DFT results

Mg-doped tetragonal (P42/nmc) ZrO2 with Mg on 6.25% of cation sites and compensating vacancies on 3.12% of O sites, stress-free, one quasi-random Zr30Mg2O62 cell | DFT-HSE06 (remark: not checked against measurements) | computed electronic band gap (counting any defect levels) 5.68 eV
zirconium(III) iodide [P6_3/mcm] | r2SCAN+rVV10//rev-vdW-DF2 (remark: has imaginary modes; on a k-mesh that can miss the band edges) | computed electronic band gap 0.36 eV
P21/c HfO2 with 12.5% of the cations replaced by Sn, stress-free, one quasi-random Hf28Sn4O64 cell | r2SCAN+rVV10 (remark: not checked against measurements) | computed electronic band gap (counting any defect levels) 4.18 eV
monoclinic (P21/c) Hf0.5Zr0.5O2 with Sc on 6.25% of the cation sites, compensating vacancies on 1.56% of the O sites and uncompensated vacancies on 3.12% of the O sites, stress-free, one quasi-random Hf15Zr15Sc2O61 cell | HSE06 on r2SCAN+rVV10 geometries (remark: not checked against measurements) | computed electronic band gap (counting any defect levels) 1.98 eV
wurtzite-type GaN with lutetium substituted on 8.33% of the cation sites, (0001) film at -3% biaxial strain, one quasi-random Ga44Lu4N48 cell, uniform polarization reversal through the layered hexagonal structure | HSE06 on r2SCAN+rVV10 geometries | computed electronic band gap (at the transition state) 2.63 eV
Sr3Ti2O7 in the Ruddlesden-Popper structure with aluminum and niobium dopants on titanium sites (1 Al and 1 Nb in 2 formula units), lowest arrangement found, stress-free, space group Amm2 | DFT (LDA) (remark: not checked against measurements) | computed electronic band gap 1.89 eV
polar o-ZrO2 (Pca2_1) with a cation sublattice that is 12.5% Nb and 3.12% vacant, the vacancies compensating the Nb, stress-free, one quasi-random Zr27Nb4O64 cell, uniform polarization reversal with oxygen crossing the cation planes, through Pbcm | HSE06 on r2SCAN+rVV10 geometries | computed electronic band gap (at the transition state) 4.53 eV
rock-salt MgO with 2 Be for Mg in 16 formula units, one quasi-random cell, (001) film at +2% biaxial strain, space group P1 | HSE06 on r2SCAN+rVV10 geometries (remark: not checked against measurements) | computed electronic band gap 6.19 eV